Q: What does LAK with a full core hole on r²SCAN geometries give for an O atom (neighbours Zn at 1.89 Å (which has 3 O), Ga at 1.92 Å (4 O), Ga at 2.13 Å (5 O), In at 2.22 Å (5 O); 1.81 Å from the defect) at an O vacancy (charge +2; the missing O was bonded to 1 In, 1 Ga and 2 Zn; nearest metals Zn at 2.0 Å, Ga at 2.1 Å, Zn at 2.1 Å, In at 2.9 Å and Zn at 3.1 Å) in amorphous InGaZnO4 of low density (4.75 g/cm³) (1 eV broadening, energy scale calibrated to ZnO's measured peak) (remark: such values missed their lab check; a learned potential made the glass)?
A: The leading-edge position of the O K-edge XAS at σ_abs = 0.25 Mb is 532.25 eV, the spectral centroid Ec of the oxygen K-edge absorption in the range 528 to 548 eV is 538.80 eV, the oxygen K-edge absorption peak energy (1st of 5 peaks) is 533.5 eV, the hν at the 2nd of 5 O K-edge absorption maxima is 536.5 eV, the energy of the 3rd of 5 absorption maxima at the oxygen K edge is 538.4 eV and the O K-edge XANES peak energy (peak 4 of 5) is 541.2 eV.